Q: What does r2SCAN give for Ti2NdLiO6 (space group #146) (remark: without LO-TO splitting)?
A: The ω_max(Γ) is 830 1/cm.

Q: What does r2SCAN+rVV10 give for HfK2Te3 (space group #193) (remark: without LO-TO splitting)?
A: The ω_max(Γ) is 169 1/cm.

Q: What does r2SCAN give for W4CaNa3O7N5 (space group #1) (remark: without LO-TO splitting)?
A: The ω_max(Γ) is 1073 1/cm.

Q: What does r2SCAN+rVV10 give for LaCuTe2 (space group P3m1) (remark: without LO-TO splitting)?
A: The ω_max(Γ) is 163 1/cm.

Task: estimate the r2SCAN result for Ga3S4 (space group #58) (remark: without LO-TO splitting).
Answer: ω_max(Γ) 444 1/cm

Task: estimate the r2SCAN result for PaLiN2 (space group #166) (remark: without LO-TO splitting).
Answer: ω_max(Γ) 638 1/cm

Q: What does r2SCAN+rVV10 give for Tl4PbTe3 (space group I4/mcm) (remark: without LO-TO splitting)?
A: The ω_max(Γ) is 102 1/cm.

Task: estimate the r2SCAN result for Li5NCl2 (space group P-6m2) (remark: without LO-TO splitting).
Answer: ω_max(Γ) 652 1/cm

Task: estimate the HSE06 result for KF3 (space group #166) (remark: without LO-TO splitting).
Answer: ω_max(Γ) 503 1/cm

Q: What does r2SCAN+rVV10 give for HfSeS (space group #156) (remark: without LO-TO splitting)?
A: The ω_max(Γ) is 306 1/cm.

Q: What does r2SCAN+rVV10 give for CaI3SCN (space group #11) (remark: without LO-TO splitting)?
A: The ω_max(Γ) is 2184 1/cm.

Q: What does r2SCAN give for ReOsRbO8 (space group #82) (remark: without LO-TO splitting)?
A: The ω_max(Γ) is 1023 1/cm.

Task: estimate the r2SCAN+rVV10 result for KNbSe2 (space group P-6m2) (remark: without LO-TO splitting).
Answer: ω_max(Γ) 307 1/cm

Q: What does r2SCAN+rVV10 give for HfBa2Te2Se2 (space group #139) (remark: without LO-TO splitting)?
A: The ω_max(Γ) is 224 1/cm.

Task: estimate the PBEsol result for Zn4MgSrP4 (space group #12) (remark: without LO-TO splitting).
Answer: ω_max(Γ) 335 1/cm

Task: estimate the r2SCAN+rVV10 result for K3LiAu2P2 (space group C2/m) (remark: without LO-TO splitting).
Answer: ω_max(Γ) 515 1/cm